Calculated properties

At the r2SCAN+rVV10 level, one W adatom on strained Au(111) (εxx = εyy = +1.5%) (remark: the adatom is metastable, as it's lower once it enters or rearranges the surface) shows a shortest interatomic distance to Au at the equilibrium adsorption site (lowest in energy) of 2.57 angstrom, a Δz from the clean surface's topmost atom, at the most stable binding site of 1.68 angstrom, a Bader charge at the most stable site of 0.78 e and a magnitude of the Hirshfeld atomic spin population N↑ − N↓ of the adatom at the minimum-energy site of 3.21 μ_B.